Calculated properties

When Ca₂AuP (R3m) is calculated with r2SCAN+D4, the calculated min. direct gap is 0.743 eV.

We ran GW (G₀W₀@r2SCAN) on Cd₂Zn₂Se₃Te (C2) and found that its calculated min. direct gap is 1.722 eV.

We ran HSE06@PBE on pyrite-type MgTe₂ and found that its calculated min. direct gap is 1.715 eV.

When chalcopyrite CdSnAs₂ (I-42d) is calculated with HSE06 hybrid DFT, the calculated min. direct gap is 0.283 eV. In experiments on it, the band gap is 0.26 eV (chalcopyrite, 298 K).

When K2PtF6 (P-3m1) is calculated with GW (G₀W₀@PBE), the calculated min. direct gap is 6.598 eV.

We ran r2SCAN+rVV10 on Pb2Sn6Se7S (Cm) (-2% biaxial strain in the (010) plane) and found that its calculated min. direct gap is 0.870 eV.

When Mg₂HgZnS₄ (I-42m) (+1.5% [100]/[001] shear strain) is calculated with GLLB-SC, the calculated min. direct gap is 3.208 eV.

We ran HSE06 hybrid DFT on SnS₂O₈ (C2/m) (under 1 GPa pressure) and found that its calculated min. direct gap is 4.851 eV and its direction-averaged hole mass mh (harmonic mean) is 4.410 m0.

When FeSbTe (P2₁/c) is calculated with MS2, the calculated min. direct gap is 0.618 eV.

We ran mBJ on BaSr2Ti3O9 (P-3m1) (+0.8% uniaxial strain along [11-20]) and found that its calculated min. direct gap is 2.925 eV.

When AuCl₃ (P2₁/c) (+3% [001]/[010] shear strain) is calculated with HSE06+D3(BJ), the calculated min. direct gap is 2.507 eV and the optical transition energy (median) is 6.001 eV.

When Zn₃Pb₅Se₄Te₄ (Cm) is calculated with DFT-LDA, the calculated min. direct gap is 0.969 eV.